Computed values

| compound | space group | system | method | calculated largest E_g near the Fermi energy [eV] | calculated energy separation between the highest filled and lowest empty states [eV] |
|---|---|---|---|---|---|
| Cu3GaAl2Se6 | C2, no. 5 | Se-site P (site 4 of 6), 1 out of 12 | PBEsol | 0.708 | 0.000 |